DFT results

EtOH adsorbed on aminated monoclinic HfO2(001), with 3.8 bridging NH2 and 3.8 bridging OH per nm² (adsorbed without dissociation, 0.95/nm²) was studied in r2SCAN+rVV10 (remark: the surface is metastable, as it has a lower form), where its shortest bond from adsorbate O to surface Hf equals 2.37 Å, its H-bond distance (shortest), adsorbate O-H donor, H···O acceptor equals 1.83 Å and its maximum change in O–H bond length upon adsorption equals 0.028 Å.